Simulation summary

r2SCAN on HSE06 geometries predicts that an oxygen divacancy (v_O–v_O) in α-quartz silica (charge -1, spin 1/2, about C2 symmetry, nucleus: O with 2 Si at 1.61 to 1.67 Å, 3.61 Å from the atom with the most spin, mean of 2 alike) has a quadrupole coupling eQVzz/h of ¹⁷O of -5.51 MHz and a net spin on the atom (in its Voronoi cell) of 0.004 electrons.